Calculated properties

amorphous SiO2 with 4.1 OH per nm², O atom (in C8H20HfO4; bonded to C and Hf, and to Si of the surface) of reacted Hf(OEt)4 (split into C6H15HfO3 (on O) and C2H5O (on Si)), coverage 0.34 per nm² by PBEsol ΔSCF on r2SCAN+rVV10 geometries (remark: its lab check passed, but had no case like this; one small patch, and a learned potential made the glass; the surface is metastable, as it has a lower form; other products may be lower) → O 1s XPS binding energy referred to the vacuum level of the surface before adsorption and calibrated to a single measured peak 538.35 eV, O 1s BE shift from the substrate signal 0.19 eV
hydroxylated (-111) surface of monoclinic HfO2 with 2.3 terminal and 2.3 bridging OH groups per nm², surface O atom (bonded to Hf, and to Si of the adsorbate; accepting an H bond from O; level with the adsorbate-free surface's top heavy atom) beside the adsorbed product of the step O-H* + Si(nPr)Cl3 → O-Si(nPr)Cl2* + HCl, adsorbate coverage of 0.76 per nm² by HSE06 ΔSCF on r2SCAN+rVV10 geometries (remark: its lab check passed, but had no case like this; the product may have lower forms) → O 1s XPS binding energy referred to the vacuum level of the surface before adsorption and calibrated to a single measured peak 535.25 eV, O 1s BE shift from the substrate signal 0.06 eV
amorphous Al2O3 with 7.2 OH groups/nm², surface O atom (bonded to 3 Al; accepting an H bond from O; 2.9 Å below the adsorbate-free surface's top heavy atom) beside reacted MeSO3H (split into CH3O3S (on Al) and H (on O)), adsorbate coverage of 0.90 per nm² by PBEsol ΔSCF on r2SCAN+rVV10 geometries (remark: its lab check passed, but had no case like this; one small patch, and a learned potential made the glass; the surface is metastable, as it has a lower form; other products may be lower) → O 1s XPS binding energy referred to the vacuum level of the surface before adsorption and calibrated to a single measured peak 536.33 eV, O 1s BE shift from the substrate signal 0.29 eV